monoclinic hafnium oxide, Si_Hf–Nb_Hf pair, charge -2, spin 1/2, about C1 symmetry, nucleus: Nb with 7 O at 2.09 to 2.30 Å, part of the defect and with the most spin | DFT-HSE06 (remark: transition-metal guests' couplings missed their lab check; may be spin-contaminated; the orbital term is left out, and may be large) | dipolar ⁹³Nb hyperfine coupling T (A∥ = A_iso + 2T) 56.1 MHz